DFT results

| Formula | Space group | Case | Functional | Remark | Result |
|---|---|---|---|---|---|
| yttrium molybdate | Pba2 | substitutional Mg on the Y site (MgY), crystallographic site 4c, frac. coords. [0.19, 0.5, 0.47] | r2SCAN with HSE06 band edges | - | (0/-1) CTL above the VBM 1.45 eV; (0/-1) CTL below the CBM 3.59 eV |
| Sr2TaN3 | C2/c | V on Ta's site | r2SCAN with HSE06 band edges | further charges may be stable | free-to-bound emission linewidth at room temperature (hole capture in charge state -1) 0.52 eV |
| BaPt4As6 | C2/c | (110) face, terminated by a half layer of Pt, with Pt beneath | r2SCAN | - | E_vac − E_F 4.9 eV |
| chalcopyrite copper gallium sulfide | I-42d | substitutional N on the S site (NS) | HSE06 | further charges may be stable | (0/-1) CTL above the VBM 0.46 eV; (0/-1) CTL below the CBM 1.68 eV |